Task: estimate the HSE06+D3(BJ) result for C₂CuN₂Se₂ (No. 14) (fixed C₂HgN₂Se₂ cell).
Answer: net magnetic moment 0.1 μB per atom

Q: What does HSE06+BSE give for C2F6Hg2O6Se2 (P-1) (at 1.5 GPa)?
A: The binding energy of the lowest direct exciton is 1.108 eV, the energy of the lowest bright exciton is 3.219 eV and the refractive index at 589 nm with excitons is 1.963.

Task: estimate the r2SCAN+D3(BJ) result for ZnBi₂Se₄ (No. 160).
Answer: volume 29 Å³ per atom

Task: estimate the AM05 result for Sc₂Ag (No. 139).
Answer: density of states within about 0.2 eV of the Fermi level 1.887 states/eV per atom and mean Fermi velocity 1.948 10⁵ m/s

Q: What does LAK give for LaFe₂Ge (No. 194) (remark: doubtful: it includes the strain energy of another functional's geometry)?
A: The formation energy is -0.1 eV per atom.

Q: What does GGA-PBEsol give for FeCo₂Si (No. 123)?
A: The net magnetic moment is 1.3 μB per atom.
In the lab, FeCo2Si (full Heusler, Fm-3m) shows a saturation moment per atom of 1.48 μB.

Q: What does r²SCAN give for Pt₅Cu₇ (No. 65)?
A: The formation energy is -0.1 eV per atom.

Q: What does AM05+SOC give for Sc2CrPt9 (P4/mmm)?
A: The net magnetic moment is 0.2 μB per atom.

Task: estimate the RPA@PBEsol result for Fe₆InSi (No. 166) (ferromagnetically ordered) (remark: doubtful: it includes the strain energy of another functional's geometry).
Answer: formation energy 0.0 eV per atom

Q: What does r²SCAN give for PuPd₂Si₂ (No. 139) (ε_biax = +2.4% in the (110) plane)?
A: The density of states within about 0.4 eV of the Fermi level is 0.907 states/eV per atom and the largest spin moment on one atom is 5.044 μB.

Q: What does GGA-PBEsol give for Al₅N₂PAs₂ (No. 160)?
A: The formation energy is -0.5 eV per atom.

Q: What does GGA-PBEsol give for Fe₃Ir₂Pt₄Ni₃ (No. 10)?
A: The density is 16.05 g/cm³, the mean distance to the nearest neighbour is 2.602 Å, the lattice constant a is 5.255 Å, the lattice constant b is 3.776 Å, the lattice constant c is 8.151 Å and the β of the conventional cell is 105.2 °.

Q: What does M08-HX give for AuCl₃ (No. 14) (under +1.5% shear between [001] and [010])?
A: The calculated smallest direct gap is 5.255 eV and the median energy of the optical transitions is 11.24 eV.

Q: What does HSE give for BaScAgSe3 (P21/m) (+1.6% biaxial strain in the (001) plane, other dimensions held)?
A: The calculated smallest direct gap is 1.663 eV.

Task: estimate the MACE-MPA-0 (machine-learned potential) result for Fe2Co2Pd3 (R3m) (+0.8% biaxial strain in the (0001) plane).
Answer: energy relative to the unstrained cell 1.445 meV/atom and mean in-plane stress, positive in tension 2.110 GPa

Q: What does vdW-DF-cx give for Zr₃SnSi (No. 65)?
A: The density of states within about 0.2 eV of the Fermi level is 0.790 states/eV per atom.